Simulation summary

Within rev-vdW-DF2, an ordered monolayer of the thiol C11H24S (R-SH → RS* + ½ H2, R = undecyl) on pristine RuAl(110) (packing density 5.32 molecules/nm², 2 per supercell) (remark: this kind of calculation missed its lab check; r2SCAN+rVV10's magnetism here may be an artefact; such tilts were far too large) is found to have an avg. tail tilt vs. surface normal of 26.5 degrees.

Within rev-vdW-DF2, an ordered monolayer of the carboxylic acid C12H25NO2 (R-COOH → RCOO* + H*, R = 11-aminoundecyl, H* on a surface anion) on bare wurtzite ZnO(10-10) (3.98 molecules per nm², 2 per cell) (remark: this kind of calculation missed its lab check; such tilts were far too large) is found to have an avg. tail tilt vs. surface normal of 48 degrees.